Simulation summary

1. gas-phase silylation TaH3Cp2 + Si2H6 → TaH2(SiH3)Cp2 + SiH4: ωB97X-D3(BJ) Ta-Si distance (new bond in the first product) 2.58 Å, Ta-Si Mayer bond order (new bond in the first product) 0.92, Hirshfeld charge on the Ta in the first product 0.25 e, Si-H distance (new bond in the second product) 1.48 Å, Si-H Mayer bond order (new bond in the second product) 0.96, Hirshfeld charge on the Si in the second product 0.29 e
2. gas-phase silylation reaction TaCl5 + SiH2Cl2 → Ta(SiHCl2)Cl4 + HCl: ωB97X-D3(BJ) (remark: an atom bridges the metal and another atom in the product) Ta-Si distance (new bond in the first product) 2.55 Å, Ta-Si Mayer bond order (new bond in the first product) 0.86, Hirshfeld charge on the Ta in the first product 0.46 e